Relaxed structures from a DFT study of the reaction N-H* + Sn(NMe2)4 → N-Sn(NMe2)3* + HNMe2 (first ligand exchange) on TiN(111), with a full layer of NH in the places of the next N

They can include metastable forms and reference structures, such as a clean host or a free molecule. Learned potentials proposed many of the starting structures, and made any amorphous part.

A slab (C6H29N51O12SnTi48), relaxed in r2SCAN+rVV10 with the first 48 atoms held:
147
Lattice="10.3475 0 0 -5.1737 8.9612 0 0 0 30" pbc="T T F"
O 1.725 0 6
O 6.898 0 6
O -0.862 1.494 6
O 4.311 1.494 6
O 1.725 2.987 6
O 6.898 2.987 6
O -0.862 4.481 6
O 4.311 4.481 6
O -3.449 5.974 6
O 1.725 5.974 6
O -0.862 7.468 6
O 4.312 7.468 6
Ti 3.449 0 6.95
Ti 8.623 0 6.95
Ti 0.862 1.494 6.95
Ti 6.036 1.494 6.95
Ti -1.725 2.987 6.95
Ti 3.449 2.987 6.95
Ti 0.862 4.481 6.95
Ti 6.036 4.481 6.95
Ti -1.725 5.974 6.95
Ti 3.449 5.974 6.95
Ti -4.311 7.468 6.95
Ti 0.862 7.468 6.95
N 0 0 8.169
N 5.174 0 8.169
N 2.587 1.494 8.169
N 7.761 1.494 8.169
N 0 2.987 8.169
N 5.174 2.987 8.169
N -2.587 4.481 8.169
N 2.587 4.481 8.169
N 0 5.974 8.169
N 5.174 5.974 8.169
N -2.587 7.468 8.169
N 2.587 7.468 8.169
Ti 1.725 0 9.389
Ti 6.898 0 9.389
Ti -0.862 1.494 9.389
Ti 4.311 1.494 9.389
Ti 1.725 2.987 9.389
Ti 6.898 2.987 9.389
Ti -0.862 4.481 9.389
Ti 4.311 4.481 9.389
Ti -3.449 5.974 9.389
Ti 1.725 5.974 9.389
Ti -0.862 7.468 9.389
Ti 4.312 7.468 9.389
N 3.451 0 10.61
N 0.861 1.492 10.61
N 6.036 1.495 10.611
N -1.725 2.987 10.61
N 3.448 2.989 10.609
N 0.862 4.48 10.611
N 6.036 4.482 10.61
N -1.723 5.974 10.61
N 3.448 5.975 10.612
N -4.31 7.467 10.611
N 0.864 7.469 10.612
N 3.449 8.959 10.612
Ti -0.002 0.002 11.834
Ti 2.587 1.494 11.828
Ti 7.764 1.49 11.834
Ti -0.002 2.982 11.831
Ti 5.169 2.993 11.831
Ti -2.586 4.482 11.832
Ti 2.59 4.483 11.835
Ti 0.002 5.98 11.835
Ti 5.168 5.973 11.835
Ti -2.58 7.469 11.831
Ti 2.587 7.468 11.84
Ti 0 8.959 11.835
N 1.729 0.004 13.044
N 4.305 1.496 13.045
N 1.726 2.981 13.045
N 6.898 2.994 13.044
N -0.868 4.477 13.045
N -3.443 5.97 13.045
N 9.482 1.486 13.062
N 4.307 4.487 13.063
N 1.729 5.98 13.053
N -0.855 7.468 13.062
N 4.304 7.468 13.052
N 1.728 8.954 13.052
Ti 6.038 1.501 14.24
Ti 0.857 4.48 14.242
Ti -4.306 7.464 14.239
Ti 3.452 0.002 14.292
Ti 0.862 1.491 14.291
Ti 3.448 2.99 14.292
Ti 8.621 2.981 14.298
Ti 6.032 4.487 14.299
Ti -1.716 5.976 14.299
Ti 3.446 5.976 14.313
Ti 0.864 7.471 14.311
Ti 3.45 8.959 14.311
N 7.745 1.5 15.338
N 0.005 2.992 15.347
N 5.177 2.98 15.349
N 0.002 5.958 15.339
N 5.188 5.985 15.339
N -2.595 7.469 15.348
N 5.18 0.017 15.356
N 2.587 1.494 15.366
N -2.587 4.481 15.363
N 2.57 4.479 15.359
N 2.587 7.468 15.434
N -5.162 8.948 15.356
H 7.579 1.441 16.34
H 0.143 5.851 16.342
H 5.222 6.159 16.341
H 5.214 0.215 16.351
H 2.584 1.488 16.382
H 5.221 2.943 16.362
H 0.009 3.033 16.361
H 2.388 4.405 16.355
H -2.585 4.481 16.378
H -2.646 7.449 16.361
H -5.011 8.825 16.352
H 9.453 1.208 17.303
H 4.099 4.652 17.293
H -0.62 7.605 17.303
Sn 2.578 7.468 17.449
C -0.428 7.096 18.247
N 7.781 0.399 18.295
C 8.927 1.289 18.253
C 4.416 5.063 18.251
H -1.161 6.276 18.325
N 4.194 6.496 18.308
N 0.918 6.556 18.29
H 8.592 2.334 18.35
H 5.491 4.847 18.357
H 9.644 1.112 19.073
H 3.906 4.513 19.06
H -0.644 7.79 19.077
C 1.144 5.858 19.542
C 7.073 0.543 19.554
H 0.447 5.013 19.635
H 2.157 5.46 19.592
C 4.634 7.022 19.588
H 1.059 8.813 19.612
H 6.677 1.564 19.652
H 5.717 6.87 19.708
H 4.438 8.091 19.661
H 7.718 0.363 20.432
H 0.99 6.501 20.426
H 4.143 6.53 20.445

A slab (C6H29N51O12SnTi48), relaxed in r2SCAN+rVV10 with the first 48 atoms held:
147
Lattice="10.3475 0 0 -5.1737 8.9612 0 0 0 30" pbc="T T F"
O 1.725 0 6
O 6.898 0 6
O -0.862 1.494 6
O 4.312 1.494 6
O 1.725 2.987 6
O 6.898 2.987 6
O -0.862 4.481 6
O 4.312 4.481 6
O -3.449 5.974 6
O 1.725 5.974 6
O -0.862 7.468 6
O 4.312 7.468 6
Ti 3.449 0 6.95
Ti 8.623 0 6.95
Ti 0.862 1.494 6.95
Ti 6.036 1.494 6.95
Ti -1.725 2.987 6.95
Ti 3.449 2.987 6.95
Ti 0.862 4.481 6.95
Ti 6.036 4.481 6.95
Ti -1.725 5.974 6.95
Ti 3.449 5.974 6.95
Ti -4.312 7.468 6.95
Ti 0.862 7.468 6.95
N 0 0 8.17
N 5.174 0 8.17
N 2.587 1.494 8.17
N 7.761 1.494 8.17
N 0 2.987 8.17
N 5.174 2.987 8.17
N -2.587 4.481 8.17
N 2.587 4.481 8.17
N 0 5.974 8.17
N 5.174 5.974 8.17
N -2.587 7.468 8.17
N 2.587 7.468 8.17
Ti 1.725 0 9.389
Ti 6.898 0 9.389
Ti -0.862 1.494 9.389
Ti 4.312 1.494 9.389
Ti 1.725 2.987 9.389
Ti 6.898 2.987 9.389
Ti -0.862 4.481 9.389
Ti 4.312 4.481 9.389
Ti -3.449 5.974 9.389
Ti 1.725 5.974 9.389
Ti -0.862 7.468 9.389
Ti 4.312 7.468 9.389
N 3.451 0.001 10.611
N 8.622 -0.001 10.612
N 0.862 1.493 10.61
N 6.035 1.494 10.612
N 3.449 2.988 10.61
N 8.622 2.986 10.61
N 0.863 4.48 10.613
N 6.035 4.482 10.608
N -1.722 5.974 10.61
N 3.45 5.977 10.613
N -4.31 7.468 10.611
N 0.864 7.467 10.612
Ti 10.343 0.002 11.834
Ti 2.587 1.494 11.832
Ti 7.764 1.493 11.834
Ti -0.004 2.981 11.832
Ti 5.173 2.994 11.83
Ti -2.586 4.482 11.827
Ti 2.592 4.485 11.836
Ti 0 5.979 11.835
Ti 5.172 5.972 11.835
Ti -2.58 7.467 11.831
Ti 2.587 7.469 11.841
Ti 0.002 8.957 11.835
N 1.731 0.004 13.045
N 4.306 1.497 13.044
N 1.725 2.98 13.045
N 6.9 2.993 13.044
N -0.869 4.479 13.044
N -3.444 5.97 13.045
N 9.481 1.487 13.063
N 4.309 4.488 13.063
N 1.728 5.981 13.052
N -0.855 7.467 13.063
N 4.304 7.467 13.052
N 1.729 8.955 13.052
Ti 6.03 1.494 14.24
Ti 0.864 4.476 14.241
Ti -4.307 7.474 14.24
Ti 8.622 0.003 14.311
Ti 0.861 1.49 14.299
Ti 3.448 2.995 14.299
Ti 8.621 2.987 14.292
Ti 6.034 4.483 14.291
Ti -1.723 5.974 14.291
Ti 3.45 5.98 14.314
Ti 0.866 7.465 14.312
Ti -1.717 8.959 14.299
N 5.176 0.017 15.339
N 0.004 2.996 15.348
N 5.179 2.981 15.348
N 2.572 4.474 15.338
N -2.595 7.466 15.349
N -5.16 8.951 15.338
N 2.587 1.494 15.363
N 7.744 1.497 15.357
N -2.587 4.481 15.366
N 0.006 5.958 15.356
N 5.185 5.988 15.357
N 2.588 7.468 15.434
H 5.314 0.129 16.342
H 2.407 4.535 16.341
H 5.216 8.778 16.341
H 2.591 1.492 16.378
H 7.561 1.568 16.353
H 5.191 2.925 16.361
H 0.044 3.031 16.361
H 7.76 4.479 16.381
H 0.033 5.766 16.352
H 5.34 6.109 16.353
H -2.648 7.486 16.362
H 9.267 1.336 17.288
H 4.28 4.758 17.294
H -0.613 7.353 17.294
Sn 2.586 7.473 17.451
C 9.58 0.927 18.247
C -0.416 7.838 18.249
C 3.767 4.691 18.252
N 2.622 5.582 18.3
N 0.927 8.387 18.294
N 4.206 8.451 18.298
H 0.304 1.156 18.362
H 3.431 3.647 18.366
H -1.154 8.65 18.357
H 9.057 1.469 19.054
H 4.495 4.874 19.06
H -0.621 7.12 19.062
C 6.328 0.096 19.562
H 7.34 0.495 19.618
C 1.933 5.449 19.571
H 1.088 6.133 19.632
H 4.494 6.85 19.634
C 4.66 7.925 19.572
H 5.629 0.937 19.674
H 1.547 4.426 19.686
H -4.609 8.105 19.691
H 2.588 5.644 20.438
H 1.003 8.396 20.432
H 4.159 8.394 20.436

A slab (C6H29N51O12SnTi48), relaxed in r2SCAN+rVV10 with the first 48 atoms held:
147
Lattice="10.3475 0 0 -5.1737 8.9612 0 0 0 30" pbc="T T F"
O 1.725 0 6
O 6.898 0 6
O -0.862 1.494 6
O 4.312 1.494 6
O 1.725 2.987 6
O 6.898 2.987 6
O -0.862 4.481 6
O 4.312 4.481 6
O -3.449 5.974 6
O 1.725 5.974 6
O -0.862 7.468 6
O 4.312 7.468 6
Ti 3.449 0 6.95
Ti 8.623 0 6.95
Ti 0.862 1.494 6.95
Ti 6.036 1.494 6.95
Ti -1.725 2.987 6.95
Ti 3.449 2.987 6.95
Ti 0.862 4.481 6.95
Ti 6.036 4.481 6.95
Ti -1.725 5.974 6.95
Ti 3.449 5.974 6.95
Ti -4.312 7.468 6.95
Ti 0.862 7.468 6.95
N 0 0 8.17
N 5.174 0 8.17
N 2.587 1.494 8.17
N 7.761 1.494 8.17
N 0 2.987 8.17
N 5.174 2.987 8.17
N -2.587 4.481 8.17
N 2.587 4.481 8.17
N 0 5.974 8.17
N 5.174 5.974 8.17
N -2.587 7.468 8.17
N 2.587 7.468 8.17
Ti 1.725 0 9.389
Ti 6.898 0 9.389
Ti -0.862 1.494 9.389
Ti 4.312 1.494 9.389
Ti 1.725 2.987 9.389
Ti 6.898 2.987 9.389
Ti -0.862 4.481 9.389
Ti 4.312 4.481 9.389
Ti -3.449 5.974 9.389
Ti 1.725 5.974 9.389
Ti -0.862 7.468 9.389
Ti 4.312 7.468 9.389
N 3.451 0.001 10.613
N 0.864 1.493 10.609
N 6.034 1.495 10.611
N 3.451 2.989 10.613
N 8.622 2.986 10.608
N 0.864 4.481 10.609
N 6.034 4.482 10.613
N -1.723 5.975 10.609
N 3.451 5.975 10.612
N -4.311 7.467 10.612
N 0.864 7.468 10.611
N 3.447 8.96 10.611
Ti 0.001 0.001 11.83
Ti 5.18 0.001 11.839
Ti 2.585 1.494 11.833
Ti 7.758 1.497 11.831
Ti -0.001 2.987 11.822
Ti 5.173 2.988 11.842
Ti -2.581 4.48 11.826
Ti 2.59 4.486 11.839
Ti -0.001 5.974 11.831
Ti 5.171 5.975 11.843
Ti -2.586 7.464 11.83
Ti 2.588 7.468 11.84
N 1.727 0 13.05
N 9.484 1.494 13.04
N 1.723 2.985 13.045
N -0.866 4.481 13.045
N -3.448 5.977 13.05
N -0.858 7.466 13.05
N 6.9 0.002 13.053
N 4.313 1.495 13.057
N 6.897 2.986 13.051
N 4.307 4.486 13.063
N 1.727 5.976 13.054
N 4.312 7.464 13.055
Ti 3.457 0.008 14.29
Ti 0.858 1.5 14.285
Ti 6.042 1.483 14.304
Ti 3.455 2.993 14.296
Ti 8.62 2.989 14.27
Ti 0.853 4.477 14.259
Ti 6.041 4.484 14.278
Ti -1.727 5.98 14.286
Ti 3.447 5.974 14.318
Ti -4.315 7.495 14.294
Ti 0.868 7.456 14.284
Ti 3.447 8.953 14.265
N 0.008 0.013 15.333
N -0.007 8.959 15.338
N 2.585 1.5 15.353
N 7.765 1.486 15.365
N -0.006 2.985 15.355
N 5.179 2.991 15.357
N -2.587 4.483 15.355
N 2.572 4.474 15.351
N -0.002 5.97 15.354
N 5.184 5.983 15.359
N -2.585 7.469 15.356
N 2.592 7.466 15.412
H 10.176 0.137 16.338
H 2.394 4.456 16.35
H 0.099 8.799 16.34
H 2.563 1.481 16.368
H 7.901 1.589 16.366
H 5.187 2.949 16.37
H -0.005 2.988 16.37
H -2.57 4.477 16.37
H -0.03 5.922 16.367
H 5.328 5.955 16.361
H -2.587 7.486 16.371
H 4.069 4.737 17.272
Sn 2.652 7.625 17.42
H 5.619 7.346 17.84
H 6.335 1.424 17.905
H -1.084 7.53 18.112
N 4.195 8.874 18.099
H 4.666 0.942 18.15
N 0.875 8.319 18.185
C 3.861 4.891 18.33
C 5.702 0.733 18.465
N 2.83 5.891 18.532
H 0.192 6.361 18.521
H 8.288 1.645 18.619
C 5.348 8.118 18.565
H 3.532 3.925 18.747
C -0.133 7.395 18.656
H -4.133 8.789 18.658
H 4.808 5.146 18.839
C 9.068 0.996 19.017
H -0.381 1.613 19.158
H 5.776 0.985 19.536
H 5.203 7.634 19.544
H -0.351 7.532 19.727
H 8.746 0.66 20.017
C 2.621 6.099 19.956
H 1.935 6.928 20.14
H 2.188 5.197 20.413
H 3.559 6.312 20.494
